Formula	Space group	Functional	Result	measured
Ti5Mn7	P-3m1	r2SCAN	B0 63 GPa	-
orthorhombic La2CoO4	-	r2SCAN+U	maximum magnetic moment on an individual atom 2.48 Bohr magnetons; saturation magnetic polarisation Js 0.00 T; energy gain of the FM state over the most stable alternative spin configuration -80 meV per magnetic atom	ordered moment = 2.9 μB (for Co)
delafossite copper scandium oxide	R-3m	r2SCAN	shear modulus μ 49 GPa; Young's modulus E 133 GPa	-
CaBePH(11-20) surface	P3m1	r2SCAN	specific surface energy 0.98 J m⁻²	-